Simulation summary

Formula  Space group  Case  Theory  Result  lab value
BiLi2O6Sb  R3  -  MACE-MPA-0 (machine-learned potential)  single-crystal elastic constant C11 176.9 GPa; single-crystal elastic constant C12 79.50 GPa; single-crystal elastic constant C13 12.84 GPa; single-crystal elastic constant C33 87.84 GPa; single-crystal elastic constant C44 2.92 GPa  -
Nb4Se8V  P63/mmc  -  DFT-r2SCAN  lattice parameter a 6.974 angstrom; unit-cell edge length c 12.82 angstrom; ρ 6.484 g cm⁻³; mean NN distance 2.565 angstrom; minimum distance from Se to its nearest neighbors 2.554 angstrom; largest Se–ligand distance in the first coordination shell 2.632 angstrom  c = 12.66 Å (Co1/4NbSe2 type, powder)
ordered RuGe0.25Si0.75  R3  -  DFT-PBEsol  ΔE_f -0.60 eV per atom  -
O6Sr2TiZr  P4/mmm  -  MACE-MPA-0 (machine-learned potential)  wavenumber of the lowest-lying optical phonon at the Brillouin zone centre (negative if imaginary) -262.8 cm⁻¹  -
GeO3Zr  Amm2  -  DFT-PBEsol  ρ 5.030 g cm⁻³; mean NN distance 1.944 angstrom; lattice parameter a 3.983 angstrom; unit-cell edge length b 5.788 angstrom; unit-cell edge length c 6.066 angstrom; average distance from the Ge site to its 5 nearest neighbors 2.337 angstrom  -
Li4Cu2Mn2O7  C2/m  -  PBE+U  ΔE_f -1.76 eV per atom  -
Hf2Te3Se  -  sheet  DFT (LDA)  vacuum work function 5.05 eV  -
WMoN2  P3m1  -  PET-MAD-S 1.6 (machine-learned potential)  bulk modulus B 295 GPa  -